First-principles data

We ran GGA-PBEsol on Mn2SeTe (R3m, #160) (spins ferromagnetic) and found that its largest spin moment on one atom is 4.187 μB.
We ran optB88-vdW on Ni3SO6 (R3) (spins ferromagnetic) and found that its largest spin moment on one atom is 1.599 μB.
We ran GGA-PBEsol on a nanosheet of CoC2N2S2 (+3% uniaxial strain in its plane, at right angles to a shortest lattice vector) and found that its largest spin moment on one atom is 0.818 μB.
We ran GGA-PBE on a nanosheet of NiClI (-1.2% biaxial strain in its plane) (remark: doubtful) and found that its largest spin moment on one atom is 1.320 μB.